Q: What does LDA give for a neutral Ge vacancy in MgGePb2N4 (I-4) (32-atom cell)?
A: The electronic density of states near the Fermi level (within about 0.4 eV) is 0.226 states/eV per atom.